Calculated properties

formula  symmetry  case  method  mean atomic volume [Å3/atom]
Ge4Si  C2/m  -0.8% biaxial strain in the (100) plane  GFN1-xTB (tight binding)  24